{"compound": "AlCu", "space_group": "No. 59", "system": "+1.2% biaxial strain in the (010) plane", "method": "PET-MAD-S 1.6 (machine-learned potential)", "lowest zone-center optical phonon frequency (negative if imaginary) [cm-1]": 124.1}
{"compound": "ZrSn₂SiO₈", "space_group": "No. 35", "method": "MACE-MPA-0 (machine-learned potential)", "lowest zone-center optical phonon frequency (negative if imaginary) [cm-1]": 110.0}
{"compound": "SrPbP", "space_group": "P-6m2", "method": "PET-OMat-S (machine-learned potential)", "lowest zone-center optical phonon frequency (negative if imaginary) [cm-1]": 74.35}
{"compound": "MoIrSi", "space_group": "No. 216", "method": "PBE", "lowest zone-center optical phonon frequency (negative if imaginary) [cm-1]": 237.6}